Calculated properties

SnSb$_{2}$Te$_{4}$ (space group R$\bar{3}$m, No. 166) | DFT-PBE (remark: doubtful: the gap is so narrow that the bands may be crossed or inverted) | calculated electronic band gap 0.10 eV
NbP (niobium monophosphide) (space group I4$_{1}$md, No. 109), (100) slab, slab thickness = 10.0 Å | DFT-r2SCAN | work function 4.71 eV
Cd$_{3}$HgSTe$_{3}$ (space group P3m1, No. 156), P atom occupying a Te lattice site (P$_{Te}$) (next to 4 Cd), doped with 16.7% phosphorus | DFT-PBEsol | lattice parameter a 4.396 Å | lattice constant c 14.58 Å | average of the 4 shortest interatomic distances from the doping site 2.559 Å | per-atom volume change ΔV/V$_{0}$ -4.267 %
L10-ordered PtFe, neutral H interstitial (H$_{i}$), supercell of 32 atoms, under platinum-rich conditions | MACE-MPA-0 (machine-learned potential) (remark: not the ground state) | E$_{form}$ 0.26 eV